DFT results

Formula, Symmetry, Case, Functional, Remark, Result, expt.
MgZr2As2, P4/mbm, "titanium on the zirconium site (Ti_Zr), 1/12 substitution", HSE06, -, average DOS within approximately ±0.4 eV of the Fermi level 0.304 states/eV per atom, -
InAl3P2As2, Cm, "oxygen on the phosphorus site (O_P) (next to 3 Al and 1 In), 1/8 substitution", HSE06, -, substitution energy -1.24 eV, -
TiNbRu3Al, Amm2, -, PBEsol, -, mean atomic volume 14.3 Å³ per atom, -
(010)-oriented Al2Te3 surface, Cc, 19.0 Å slab, MGGAC, -, calculated E_g^dir 2.040 eV, "bulk Al2Te3 (hexagonal, P63mc): band gap = 2.3 eV"
(11-20)-oriented TiTaC surface, P3m1, 6.1 Å slab, r²SCAN, -, calculated band gap E_g 0.00 eV, -
CaLaZn, I4mm, -, PBEsol, -, average DOS within approximately ±0.4 eV of the Fermi level 0.979 states/eV per atom, -
SrScPt2In, I-4m2, "neutral interstitial carbon (C_i), 25 atoms per supercell, pure elements as reference", optB88-vdW, doubtful: it includes the strain energy of another functional's geometry, defect formation energy 1.72 eV, -
(10-10)-oriented SrAu2AgAl2 surface, P-3m1, 11.5 Å slab, r²SCAN, -, average DOS within approximately ±0.2 eV of the Fermi level 0.490 states/eV per atom, -
(10-11)-oriented Pd2CuSn4 surface, R-3m, 3.7 Å slab, r²SCAN, -, calculated band gap E_g 0.00 eV, -
(100)-oriented Nb8V2Mo surface, C2/m, 7.5 Å slab, MACE-MPA-0 (machine-learned potential), -, γ_surf 2.27 J/m², -
(110)-oriented ZnAl3 surface, P4/mmm, 10.0 Å slab, PBEsol, -, E_vac − E_F 4.39 eV, -
HfZrTa2Si2, I4mm, "(100) surface, 3.8 Å film", rev-vdW-DF2, doubtful: it includes the strain energy of another functional's geometry, γ_surf 2.60 J/m², -